Crystal; System; Functional; Remark; Result
α-cristobalite SiO2 (101) with silanol number α_OH = 4.9 nm⁻² (single silanols); "N atom (in C8H19HfN2; bonded to 2 C and Hf; accepting an H bond from O) of the adsorbed product of the step O-Hf(NEt2)3* → O-Hf(NEt2)(NEtCHMe)* + HNEt2 (earlier: Hf(NEt2)4 binds at O-H and loses NEt2 as HNEt2), coverage 0.61 per nm²"; r2SCAN ΔSCF on r2SCAN+rVV10 geometries; "its lab check passed, but had no case like this; the product may have lower forms"; E_B(N 1s) (adsorbate-free surface E_vac = 0, calibrated to one experimental line) 402.95 eV
β-Si3N4 (0001) with surface densities of 6.0 nm⁻² for NH2 and 6.0 nm⁻² for NH; "N atom (in C2H10HfN3; bonded to 2 H and Hf; one of 2 alike) of the adsorbed product of the step N-Hf(NH2)(NMe2)2* + NH3 → N-Hf(NH2)2(NMe2)* + HNMe2 (earlier: Hf(NMe2)4 binds at N-H and loses NMe2 as HNMe2, then NH3 replaces the grafted group's NMe2 with NH2, releasing HNMe2), coverage 0.67 per nm²"; PBEsol ΔSCF on r2SCAN+rVV10 geometries; "its lab check passed, but had no case like this; the product may have lower forms"; "E_B(N 1s) (adsorbate-free surface E_vac = 0, calibrated to one experimental line) 401.09 eV; N 1s CLS relative to the substrate component 0.54 eV"
(2×2)-O/Ru(0001) (0.25 ML, hcp hollow); "N atom (in C2H6NSi; bonded to 2 C and Si) of reacted SiH3(NMe2) (split into C2H7NSi (on Ru) and 2 × H (on Ru)), coverage 0.99 per nm²"; r2SCAN ΔSCF on r2SCAN+rVV10 geometries; "its lab check passed, but had no case like this; other products may be lower"; N 1s binding energy (referenced to the Fermi level, calibrated to one measured line) 398.61 eV